DFT results

Ni3PtSi4 in P21/m
functional: r²SCAN
ε2 at 0.5 eV excluding the intraband (Drude) term: 42
ε2 at 0.75 eV excluding the intraband (Drude) term: 21
ε2 at 1 eV excluding the intraband (Drude) term: 15
ε2 at 1.25 eV excluding the intraband (Drude) term: 14
ε2 at 1.5 eV excluding the intraband (Drude) term: 16
ε2 at 2 eV excluding the intraband (Drude) term: 18

TiIr2Ga2 in Pmmn
functional: r²SCAN
ε2 at 0.5 eV excluding the intraband (Drude) term: 55
ε2 at 0.75 eV excluding the intraband (Drude) term: 30
ε2 at 1 eV excluding the intraband (Drude) term: 17
ε2 at 1.25 eV excluding the intraband (Drude) term: 20
ε2 at 1.5 eV excluding the intraband (Drude) term: 26
ε2 at 2 eV excluding the intraband (Drude) term: 24

ScRhIn2 in I4/mmm
functional: r²SCAN
ε2 at 0.5 eV excluding the intraband (Drude) term: 88
ε2 at 0.75 eV excluding the intraband (Drude) term: 60
ε2 at 1 eV excluding the intraband (Drude) term: 35
ε2 at 1.25 eV excluding the intraband (Drude) term: 35
ε2 at 1.5 eV excluding the intraband (Drude) term: 34
ε2 at 2 eV excluding the intraband (Drude) term: 25

LaMg4Ag2 in Cmmm
functional: r²SCAN
ε2 at 0.5 eV excluding the intraband (Drude) term: 87
ε2 at 0.75 eV excluding the intraband (Drude) term: 43
ε2 at 1 eV excluding the intraband (Drude) term: 22
ε2 at 1.25 eV excluding the intraband (Drude) term: 24
ε2 at 1.5 eV excluding the intraband (Drude) term: 20
ε2 at 2 eV excluding the intraband (Drude) term: 12